crystal & case & theory & remark & ground-state IAO charge of Si [e] \\
\hline
SiO2 on Si0.75Ge0.25(110) strained to Si & Si atom (bonded to 3 Si at 2.35 to 2.37 Å; 0.0 Å from the defect's centre; 0.6 Å into the Si0.75Ge0.25 from the interface) at a Si dangling bond (backed by three Si, a centre of the Pb family) (charge -1; 0.6 Å into the Si0.75Ge0.25 from the interface) in a stack & HSE06 & one small model of the interface & -0.35 \\
Si(001)/SiO$_2$/ZrO$_2$ stack & Si atom (bonded to 4 Si at 2.37 to 2.40 Å; 6.7 Å from the defect's centre; 1.6 Å into the Si from the Si/SiO2 interface at the channel's upper face) at interstitial H (charge -1; 2.7 Å into the amorphous SiO2 from the SiO2/ZrO2 interface nearest the channel's upper face) in a stack & HSE06 & one small model of the interface & -0.18 \\
amorphous SiO2 on monolayer MoS2 & Si atom (bonded to 3 O at 1.61 to 1.63 Å and 1 Si at 2.42 Å; 1.4 Å from the defect's centre; 3.5 Å into the amorphous SiO2 from the interface) at an O vacancy (charge 0; 2.7 Å into the amorphous SiO2 from the interface) in a stack & HSE06 on HSE06+D3(BJ) geometries & one small model of the interface & 1.45 \\
4H-SiC with a nitrided SiO$_2$ dielectric on its polar faces & Si atom (bonded to 4 C at 1.79 to 1.96 Å; 1.8 Å from the defect's centre; 1.4 Å into the 4H-SiC from the interface at the C face (000-1) of 4H-SiC) at a C dangling bond (backed by three Si) (charge -1; 0.9 Å into the 4H-SiC from the interface at the C face (000-1) of 4H-SiC) in a stack & HSE06 & one small model of the interface & 1.04 \\
HfO$_2$/SiO$_2$ dielectric stack on the (001) surface of Si$_{0.75}$Ge$_{0.25}$ constrained in plane to the Si lattice constant & Si atom (bonded to 1 O at 1.62 Å, 1 F at 1.78 Å, 1 Si at 2.35 Å and 1 Ge at 2.44 Å; bonded to the added F; 0.3 Å into the Si0.75Ge0.25 from the Si0.75Ge0.25/SiO2 interface at the channel's upper face) at an O vacancy with added F (charge +1; at the Si0.75Ge0.25/SiO2 interface at the channel's upper face) in a stack & HSE06 & one small model of the interface; the alloy is an ordered stand-in & 1.03 \\
m-HfO$_2$(001) on a-SiO$_2$ & Si atom (bonded to 3 O at 1.61 to 1.67 Å and 1 Si at 2.47 Å; 1.3 Å from the defect's centre; 5.0 Å into the amorphous SiO2 from the interface) at an O vacancy (charge 0; 4.9 Å into the amorphous SiO2 from the interface) in a stack & HSE06 & one small model of the interface & 1.38 \\
pseudomorphic Si0.5Ge0.5 on Si(001) & Si atom (bonded to 1 H at 1.56 Å and 3 Si at 2.33 to 2.34 Å; bonded to the added H; 0.9 Å into the Si from the interface) at interstitial H (charge +1; at the interface) in a stack & HSE06 & one small model of the interface & 0.21 \\
Si3N4 on the polar faces of Al0.25Ga0.75N & Si atom (bonded to 4 N at 1.71 to 1.78 Å; 3.4 Å from the defect's centre; 3.2 Å into the amorphous Si3N4 from the interface at the N face (000-1) of Al0.25Ga0.75N) at an N vacancy (charge +3; 4.0 Å into the amorphous Si3N4 from the interface at the N face (000-1) of Al0.25Ga0.75N) in a stack & HSE06 & one small model of the interface & 1.44 \\
SiO$_2$ on the polar planes of GaN & Si atom (bonded to 3 O at 1.54 to 1.57 Å; 2.4 Å from the defect's centre; 2.3 Å into the amorphous SiO2 from the interface at the Ga face (0001) of GaN) at an O vacancy (charge +2; 0.7 Å into the amorphous SiO2 from the interface at the Ga face (0001) of GaN) in a stack & HSE06 & one small model of the interface & 1.84 \\